First-principles data

Crystal  Space group  Case  Method  Remark  Result
α-aluminum(III) oxide  No. 167  interstitial Cu paired with a C-for-O substitution, charge 0, spin 1/2, about C1 symmetry, nucleus: O with 4 Al at 1.88 to 2.12 Å and 1 Cu at 2.06 Å, 2.06 Å from the atom with the most spin  HSE  -  principal ¹⁷O hyperfine value (smallest in size) -26.9 MHz; principal ¹⁷O hyperfine value (middle in size) -27.2 MHz; principal ¹⁷O hyperfine value (largest in size) -51.3 MHz; core-polarization part of the isotropic ¹⁷O hyperfine coupling 6.00 MHz
InAl7N8  Cm  interstitial Pd, an ordered alloy  HSE  -  distance from the Pd atom to its nearest neighbour, N (charge +3) 2.06 Å; distance from the Pd atom to its nearest neighbour, N (charge +2) 2.11 Å; distance from the Pd atom to its nearest neighbour, N (charge +1) 2.00 Å; distance from the Pd atom to its nearest neighbour, N (charge 0) 2.00 Å
4H-SiC  P63mc  interstitial C next to interstitial H, net spin 0 μB at charge +1 and 1 μB at charge 0  DD-r²SCAN  -  mass-weighted displacement ΔQ between the charge states (+1/0) 0.70 amu^½ Å; largest displacement of an atom between the charge states (+1/0) 0.06 Å
amorphous-phase GeO2  -  one H2 molecule, at one cell's lowest site, centred 3.01 Å from the nearest atom of the undisturbed glass, closest contact H to O 2.75 Å  PBE0-D3(BJ) on r²SCAN+rVV10 geometries  not checked against measurements; a learned potential made the glass  solution energy (from the free gas, negative if bound) -0.17 eV
ZnTe  F-43m  Er on Zn's site  r²SCAN+rVV10  -  Bader charge of the Er atom (defect charge +1) 1.74 e; Bader charge of the Er atom (defect charge -1) 1.66 e
gaseous HfBr3  -  name: hafnium tribromide  binary-encounter-Bethe (BEB) theory on G0W0 levels//ωB97X-D3(BJ)  not checked against measurements  total electron-impact ionization cross section at 50 eV 17.0 Å²; total electron-impact ionization cross section at 70 eV 17.1 Å²; total electron-impact ionization cross section at 100 eV 15.9 Å²; total electron-impact ionization cross section at 200 eV 11.9 Å²; total electron-impact ionization cross section at 500 eV 6.68 Å²; total electron-impact ionization cross section at 1000 eV 3.98 Å²
amorphous In2O3  -  In atom (neighbours O at 2.11, 2.12, 2.12 and 2.13 Å; H at 2.05 Å; nearest metal In at 3.27 Å; 2.05 Å from the defect) at interstitial H (charge -1; as H on metal; nearest metals In at 2.0 Å, In at 2.1 Å, In at 2.4 Å, In at 2.8 Å and In at 3.3 Å)  LAK ΔSCF on r²SCAN geometries  not checked against measurements; a learned potential made the glass; usually not the lowest form at this charge; without the cell's charged background, about 0.2 eV higher per unit of positive charge  core-level In 3d binding-energy shift (relative to its element's mean in the defect-free film) 0.28 eV
Sc transport along the (10-12)/[1-210] symmetric tilt grain boundary in hexagonal close-packed Ru  -  -  RPBE  the same calculation in r2SCAN missed its lab check  segregation energy from its most stable site in bulk Ru (negative if bound) -0.82 eV
low-cristobalite SiO2 (101) facet terminated by single silanols at 4.9/nm²  -  Cl atom (in Cl3HTa; bonded to Ta; Cl-Ta 2.25 Å) of the adsorbed product of the step O-TaCl4* + SiH4 → O-TaHCl3* + SiH3Cl (earlier: TaCl5 binds at O-H and loses Cl as HCl), coverage 0.61 per nm²  HSE06 ΔSCF on r²SCAN+rVV10 geometries  not checked against measurements; the product may have lower forms  core-level Cl 2p3/2 binding-energy shift (relative to Cl bonded to Ta in gaseous TaCl5, a mean over 5 such atoms) -0.28 eV
hydroxylated m-HfO2(001) with 7.6 bridging OH groups per nm²  -  reaction O-H* + AlCl3 → O-AlCl2* + HCl (first ligand exchange), 1.06 nm² cell  transition-state theory on RPBE//r²SCAN+rVV10  r2SCAN+rVV10 missed its lab check on barriers  log10 of the rate constant of crossing the barrier in s⁻¹ (from the adsorbed state, 100 °C) 2.0; log10 of the rate constant of crossing the barrier in s⁻¹ (from the adsorbed state, 200 °C) 4.2; log10 of the rate constant of crossing the barrier in s⁻¹ (from the adsorbed state, 300 °C) 5.7; log10 of the rate constant of crossing the barrier in s⁻¹ (from the adsorbed state, 400 °C) 6.7
layered hexagonal phase of Al0.67Sc0.33N containing magnesium at 2.08% and silicon at 2.08% of the cation sites, constrained to stay flat  -  stress-free, one quasi-random Al30Sc16SiMgN48 cell  LDA  not checked against measurements  energy relative to the wurtzite phase 30.4 meV per formula unit
amorphous In-Ga-Zn oxide (In:Ga:Zn = 3:1:2)  -  In atom (bonded to 5 O; to 6 O without the defect; 2.55 Å from the defect) at an O vacancy holding two H (charge +2; as one H on metal and a hydroxyl; the missing O was bonded to 4 In; nearest metals In at 2.1 Å, In at 2.3 Å, In at 2.3 Å, In at 2.6 Å and Ga at 3.5 Å)  HSE06 on r²SCAN geometries  such values missed their lab check, which had only other elements; a learned potential made the glass  quadrupole coupling C_Q of ¹¹⁵In 223 MHz
Hf-site In near the a-HfO2/a-InGa3Zn2O8 interface  -  1.8 Å into the amorphous HfO2 from interface 1, at a site bonded to 6 O  HSE  one site in one model; a metastable level; this method missed its lab check; includes rebonding  vertical level above valence band of amorphous InGa3Zn2O8 (charge 0 to -1) 3.32 eV; relaxation energy after the vertical transition (charge 0 to -1) 1.88 eV; mass-weighted displacement ΔQ between the charge states (0/-1) 19.9 amu^½ Å
free-standing (001) slab of polar orthorhombic (Pca21) ZrO2 with 6 cation layers  -  polar axis c, with 1 × (O added as a peroxide) on each face per 27 Å² cell, faces named by its polarization as cut  HSE06 on r²SCAN+rVV10 geometries  not checked against measurements; the film left that phase as it relaxed, and what it became depends on the search  vacuum level at the polarization's positive face minus that at its negative face 0.00 eV
pristine Ta(110)  -  Ti atom (in C6H18N3Ti; bonded to 3 N, and to Ta of the surface) of the adsorbed product of the step Ti(NMe2)4 → Ti(NMe2)3* + NMe2*, coverage 0.81 per nm²  PBEsol ΔSCF on r²SCAN+rVV10 geometries  not checked against measurements; the product may have lower forms; less sure for a transition metal in a compound  core-level Ti 2p3/2 binding-energy shift (relative to Ti bonded to 4 N in gaseous Ti(NMe2)4, after adding the adsorbate-free surface's work function) -1.10 eV
GaN (P63mc) with Sb on 2.78% of the N sites (1.2×10²¹ cm⁻³)  -  periodic array of neutral dopants, at the undoped r2SCAN lattice, no spin-orbit coupling  LAK on r²SCAN geometries  not checked against measurements  shift on doping of the lowest level into which the valence band edge splits -0.152 eV; spectral weight of the lowest level into which the valence band edge splits 77 %; shift on doping of the second-lowest level into which the valence band edge splits 1.183 eV; spectral weight of the second-lowest level into which the valence band edge splits 16 %